Calculated properties

compound & symmetry & system & method & remark & result \\
\hline
first intermediate of Si–O bond scission in Si(OH)3-OSi(OH)2F (SiO2 cluster model) by HF in water & - & 3 further explicit waters, etchant at 1 mol/L, associative path; at this point: adduct & ωB97M-V/SMD//B3LYP-D4 & - & Si-O Wiberg bond order (bond to the leaving group) 0.53; intrinsic atomic orbital charge on the central Si 1.92 e; intrinsic atomic orbital charge on the leaving O -1.05 e; Si-F Wiberg bond order (new bond) 0.48 \\
α-Al2O3 & R-3c & zinc substitutional on aluminum next to the hydrogen interstitial, charge +2, spin 1, about C1 symmetry, nucleus: Al with 6 O at 1.82 to 2.00 Å, 3.25 Å from the atom with the most spin & r²SCAN on HSE06 geometries & the isotropic part lacks core polarization & isotropic ²⁷Al hyperfine coupling a -11.5 MHz; axial ²⁷Al hyperfine coupling b (A∥ = a + 2b) 0.44 MHz \\
amorphous In-Ga-Zn oxide (In:Ga:Zn = 1:3:6) & - & Ga atom (bonded to 5 O at 1.83 to 2.20 Å), defect-free, quenched sample 5 & r²SCAN with semicore states & such values missed their lab check; a learned potential made the glass & quadrupole coupling C_Q of ⁷¹Ga 29.7 MHz \\
monoclinic ZrO2 & P21/c & Mg on Zr's site next to a vacancy of O, charge +1, spin 1/2, on the O site with 3 Zr at a mean 2.09 Å, about C1 symmetry, nucleus: O with 3 Zr at 2.05 to 2.20 Å, 2.6 Å from the atom with the most spin & DD-PBE0 on HSE06 geometries & this charge is never the stable one & isotropic ¹⁷O hyperfine coupling a -15.4 MHz; axial ¹⁷O hyperfine coupling b (A∥ = a + 2b) -12.9 MHz; net spin on the atom (in its Voronoi cell) 0.075 electrons \\
an isolated pair of neutral Lu and Hg atoms & - & lowest electronic state found, spin-unrestricted & scalar-relativistic Hartree-Fock & unlike r2SCAN's & net number of unpaired spins (0.8 Å apart) 3; net number of unpaired spins (0.9 Å apart) 3; net number of unpaired spins (1.8 Å apart) 3 \\
SiO2/4H-SiC(11-20) & - & O atom (bonded to 2 Si at 1.61 Å with an angle of 164°; 2.0 Å from the defect's centre; 4.1 Å into the amorphous SiO2 from the interface) at an O vacancy (charge 0; 4.4 Å into the amorphous SiO2 from the interface) in a stack & r²SCAN ΔSCF on HSE06 geometries & atoms' shifts narrowly missed their lab check; one small model of the interface & core-level O 1s binding-energy shift (relative to the same atom without the defect) -0.02 eV \\
Al-terminated NiAl(100) with an adlayer of NO & - & cell cross-section 1.0 nm^2 & rev-vdW-DF2 & the surface itself rearranges; at best metastable in rev-vdW-DF2 & work function (11.0 per nm²) 5.60 eV; mean Bader charge per adsorbate (11.0 per nm²) -2.24 e \\
gaseous trimethylsilane (SiHMe3) & - & Si atom (bonded to H and 3 C), isolated molecule & CCSD(T) with a fixed core hole on r²SCAN+rVV10 geometries & - & core-level Si 2p3/2 binding-energy shift (relative to Si bonded to 4 H in gaseous SiH4) -1.10 eV \\
Ge(111), with one H on each top Ge atom & - & etch step (*Ge)SiF3 + HF(g) + H2O(g) → *GeH + H2O(g) + SiF4(g) (HF breaking the last Si-Ge back bond, with H2O as the proton's relay), 1.25 nm² cell & r²SCAN+rVV10 & its k-points omit Γ, so the gap may be too wide; other bonds change too & highest occupied level of the slab (after the step, with any gaseous product gone, relative to vacuum) -4.69 eV; lowest unoccupied level of the slab (after the step, with any gaseous product gone, relative to vacuum) -3.20 eV \\
low-density amorphous InGaZnO4 (5.53 g/cm³) & - & O atom (bonded to 1 Ga and 2 Zn; 3.92 Å from the defect) at an O vacancy holding two H (charge 0; as two H on metals; the missing O was bonded to 3 In and 1 Ga; nearest metals Ga at 1.9 Å, In at 2.3 Å, In at 2.4 Å, In at 2.8 Å and Zn at 3.3 Å) & r2SCAN meta-GGA & not checked against measurements; a learned potential made the glass; includes a lasting rearrangement of the glass; with the core hole its sign may differ & initial-state O 1s binding-energy shift (relative to its element's mean in the defect-free film) -0.25 eV; initial-state O 1s binding-energy shift (relative to the same atom without the defect) -0.19 eV \\
hexagonal NbSi2 & P6_222 & free-standing [2-1-10] nanowire (d = 1.18 nm), longitudinal transport at 300 K, one 36-atom Nb12Si24 unit per period & PBEsol on rescaled r²SCAN geometries & not checked against measurements; partly reconstructed from the ideal cut; functionals differ widely on its moments; its moments gain little, and may vanish with more k-points & ballistic conductance 2.07 G₀; ballistic conductance per cross-sectional area 0.147 ×10¹⁵ S/m²; ratio to the bulk's ballistic conductance per area 0.409; ratio to the bulk's conductivity (at the same constant relaxation time) 0.166; share of the ballistic conductance in the majority spin channel 55 % \\
reaction MoO2Br2* → MoOBr2* + O* on Si-terminated tetragonal MoSi2(112) precovered with 4.0 N(CH3)2 per nm² & - & cell cross-section 1.24 nm^2 & RPBE//rev-vdW-DF2 & the surface itself rearranges; any barrier to entering the layer is left out & energy of the transition state relative to the gas-phase reactant 0.49 eV \\
amorphous 1:2:1 indium-gallium-zinc oxide & - & O atom (bonded to 3 Ga; 3.26 Å from the defect) at interstitial H (charge -1; as H on metal; nearest metals Zn at 1.6 Å, Ga at 1.9 Å, Ga at 3.0 Å, Ga at 3.1 Å and Ga at 3.2 Å) & HSE06 on r²SCAN geometries & such values missed their lab check; a learned potential made the glass; usually not the lowest form at this charge & quadrupole coupling C_Q of ¹⁷O 5.08 MHz \\
single Al atom adsorbed on a free-standing buckled antimonene monolayer & - & - & HSE06 hybrid DFT & such values missed their lab check & transition level above valence band (+1/0) 0.17 eV; transition level below conduction band (+1/0) 1.63 eV; transition level relative to the vacuum level (+1/0) -5.07 eV; transition level above valence band (0/-1) 1.33 eV; transition level below conduction band (0/-1) 0.48 eV; transition level relative to the vacuum level (0/-1) -3.92 eV \\
h-BN & P6_3/mmc & oxygen substitutional on nitrogen next to a silicon substitutional on boron, at the measured lattice, charge +1, spin 1/2, about Cs symmetry, nucleus: B with 3 N at 1.44 to 1.46 Å, 3.13 Å from the atom with the most spin & PBEsol on HSE06 geometries & - & isotropic ¹¹B hyperfine coupling a -0.30 MHz; axial ¹¹B hyperfine coupling b (A∥ = a + 2b) 1.11 MHz; quadrupole coupling eQVzz/h of ¹¹B 3.47 MHz; net spin on the atom (in its Voronoi cell) 0.023 electrons \\
inward diffusion of P at the stepped Ir(211) surface & - & 1.4 P atoms/nm², from its most stable site up to 2.15 Å deep to that 2.15 to 4.3 Å deep & rev-vdW-DF2 & not checked against measurements; a host atom moved far off its site; metastable, as a structure with a displaced host atom lies lower; the saddle leads to a state with a displaced host atom; not the effective barrier, as the route passes a lower minimum that would trap the atom & energy of the saddle point relative to the starting site (without zero-point energy) 2.95 eV \\
reaction Ru(CH2CHCHCH2)(PhEt)* → Ru(PhEt)* + CH2CHCHCH2* on Ru(0001) precovered with 3.8 NH per nm² & - & 1.59 nm² cell, PhEt: ethylbenzene & rev-vdW-DF2 & this method missed its lab check on clean surfaces' barriers; a bond is so stretched that an adsorbate may be little more than its pieces; the barrier may be far too high, as the path may not begin at the reactant's lowest pose; DFT didn't follow the whole path & activation barrier from the adsorbed reactant 0.86 eV \\
wurtzite CdSe, space group P6₃mc (No. 186), doped with Ga at 2.78% of the Cd sites (4.9×10^20 cm^-3) & - & ordered neutral dopants, r2SCAN+rVV10 lattice parameters of the pristine host, spin-orbit coupling neglected & HSE06 on r²SCAN geometries & this method missed its lab check & Fermi level above the valence band edge 2.525 eV; rise of the absorption edge 1.121 eV; optical effective mass of the electrons 0.322 m_e; unscreened plasma energy 1.45 eV \\
gas-phase protolysis SiH(N(CH3)2)3 + HBr → SiBr(N(CH3)2)3 + H2 & - & - & transition-state theory with Eckart tunneling on PW6B95-D3(BJ)//ωB97X-D3(BJ) & the same calculation in ωB97M-V missed its lab check on rates & log10 of the rate constant in cm³ molecule⁻¹ s⁻¹ (100 °C, high-pressure limit) -25.9; log10 of the rate constant in cm³ molecule⁻¹ s⁻¹ (200 °C, high-pressure limit) -23.2; log10 of the rate constant in cm³ molecule⁻¹ s⁻¹ (300 °C, high-pressure limit) -21.4; log10 of the rate constant in cm³ molecule⁻¹ s⁻¹ (400 °C, high-pressure limit) -20.1 \\
α-cristobalite SiO2(101) with 4.9 single silanols per nm² & - & band of the Si-O stretch of OH bonded to Si (mixed with the motion of the slab's own bonds; the higher in wavenumber of 2 such; one mode per cell) at the reacting site before the step O-HfCl3* + O → O-HfOCl2* + Cl (earlier: HfCl4 binds at O-H and loses Cl as HCl), 1.6 nm² cell & rev-vdW-DF2 & - & mean length of the stretching bonds 1.625 Å \\
an extra Sb atom in amorphous Si3N4 & - & charge -1, Fermi level at mid-gap, mean over cells' lowest sites & PBEsol on r²SCAN geometries & not checked against measurements; a learned potential made the glass; the guest binds to a flaw of the glass in some cells; this method may prefer other sites & solution energy (against bulk Sb) 2.82 eV; solution energy (against a free Sb atom) -0.28 eV \\
gaseous PdCp(NH2) & - & name: amido(cyclopentadienyl)palladium & binary-encounter-Bethe (BEB) theory on G0W0 levels//ωB97X-D3(BJ) & not checked against measurements & peak total electron-impact ionization cross section 22.3 Å²; electron energy at the peak of the ionization cross section 74 eV \\
amorphous Ga-Zn-O with Ga:Zn = 1:2 & - & H atom (neighbours Zn at 1.60 Å (which has 3 O), Zn at 1.67 Å (3 O); nearest O at 2.58 and 2.85 Å) at interstitial H (charge -1; as H on metal; nearest metals Zn at 1.6 Å, Zn at 1.7 Å, Ga at 2.7 Å, Zn at 3.0 Å and Ga at 3.5 Å) & r2SCAN meta-GGA & such values missed their lab check, which had only other elements; a learned potential made the glass; usually not the lowest form at this charge; includes a lasting rearrangement of the glass & quadrupole coupling C_Q of ²H 0.067 MHz; field-gradient asymmetry η 0.59 \\
a (101) superlattice of rutile TiO2 and ZrO2 & - & 3 and 1 cation planes in turn, stress-free, space group P21/c, the ideal rutile cell's axes & DFT-LDA & the same calculation in PBEsol on the r2SCAN+rVV10 structure missed its lab check; the rutile cell can't hold a distortion that may lower it & optical permittivity along a 6.61; optical permittivity along b 6.75; optical permittivity along c 7.68 \\